Compound  Space group  System  Functional  Surface energy σ [J m⁻²]
barium platinum gallium oxide (Ba5Pt2Ga2O5)  I4/mmm  (112) surface  r2SCAN meta-GGA  0.64